Compound	Space group	System	Method	Result
UScBa2O6	Fm-3m	-	r2SCAN+U	net moment 0.0 μB/atom
Cs2NpO6	Immm	-	DFT-r2SCAN	calculated band gap 1.0 eV
Bi2TeO5	P21/c	-	DFT-r2SCAN	electrons per atom (filled shells, Bi 6s) 1.8; band centre from the valence band top (filled shells, Bi 6s) -8.43 eV; electrons per atom (filled shells, Bi 6p) 1.4; band centre from the valence band top (filled shells, Bi 6p) -3.84 eV; electrons per atom (filled shells, Te 5s) 1.3; band centre from the valence band top (filled shells, Te 5s) -8.48 eV
Zn3Mg6La2	P-62m	-	DFT-r2SCAN	electrons per atom (filled shells, La 5d) 2.8; band centre from the Fermi level (filled shells, La 5d) -1.34 eV; electrons per atom (filled shells, La 4f) 0.1; band centre from the Fermi level (filled shells, La 4f) -0.94 eV; electrons per atom (filled shells, Zn 3d) 10; band centre from the Fermi level (filled shells, Zn 3d) -7.25 eV
In8SrLi4	I4/mmm	-	DFT-r2SCAN	states at the Fermi level per eV per atom of its element (Sr 4d) 0.43; states at the Fermi level per eV per atom of its element (In 5s) 0.088; states at the Fermi level per eV per atom of its element (In 5p) 0.33
Sn(SO4)2·2H2O	P2_1/c	-	r2SCAN+rVV10 shifted to the HSE06 gap	onset of direct absorption at 1 per μm 6.26 eV; calculated onset above band gap 0.49 eV; onset of direct absorption at 10 per μm 6.69 eV; direct absorption at 589 nm 0.00 per μm; efficiency of an ideal solar cell 0.5 μm thick by direct absorption 0.0 %
Ga2ZnZr6	P-62m	-	DFT-r2SCAN	quadrupole coupling size (Ga) 28.4 MHz; highest NQR line (Ga) 14.2 MHz
NpZnO4	Cmmm	-	r2SCAN+U	volume 12 Å³/atom
Bi2MnIrO8	Cmmm	-	r2SCAN+U	plasma frequency 1.81 eV; rms Fermi velocity 2.56 ×10⁵ m/s; resistivity times mean free path 45.6 ×10⁻¹⁶ Ω m²; lowest plasma frequency 1.27 eV; highest plasma frequency 2.14 eV; resistivity times mean free path along best axis 31.1 ×10⁻¹⁶ Ω m²
Rb3NaTe2O6	P-3m1	-	DFT-HSE06	calculated band gap 4.5 eV
Rb3ScSb2	Ibam	121Sb Mössbauer spectrum	r2SCAN+rVV10	isomer shift against InSb (Sb) 1.15 mm/s; quadrupole coupling (Sb) -2.56 mm/s; field gradient Vzz (Sb) 5.85 ×10²¹ V/m²; field gradient's asymmetry (Sb) 0.30
PaSc2Na2S6	C2/m	-	DFT-r2SCAN	nearest neighbours (Sc–S) 2.60 Å; nearest neighbours (Pa–S) 2.71 Å; nearest neighbours (Na–S) 2.86 Å